First-principles data

rev-vdW-DF2 predicts that an ordered monolayer of the carboxylic acid C13H10O2 (R-COOH → RCOO* + H*, R = biphenyl-4-yl, H* on a surface anion) on bare ZnO(10-10) in the wurtzite structure (molecules packed at 2.98 per nm², 1 to a cell) has a mean number of adsorbate–substrate bonds of 2 per molecule and a mean molecule–substrate oxygen–zinc bond distance of 2.01 Å.

rev-vdW-DF2 gives an ordered monolayer of the phosphonic acid C6H2F5O3P (R-PO(OH)2 → RPO3H* + H*, R = pentafluorophenyl, H* on a surface anion) on clean monoclinic HfO2(001) (molecules packed at 2.53 per nm², 2 to a cell) (remark: protons moved, so the layer isn't quite the equation's product; includes a rearrangement of the surface) a mean number of adsorbate–substrate bonds of 4 per molecule and a mean molecule–substrate oxygen–hafnium bond distance of 2.26 Å.